Computed values

SCAN run on Hf3Nb3B4 (space group #38) (remark: doubtful: it includes the strain energy of another functional's geometry) finished: energy of mixing from Nb3B2 and Hf3B2 in the P4/mbm structure = -20.02 meV/atom
SCAN run on HfNb5B4 (space group P4/m) (remark: doubtful: it includes the strain energy of another functional's geometry) finished: energy of mixing from Nb3B2 and Hf3B2 in the P4/mbm structure = 4.397 meV/atom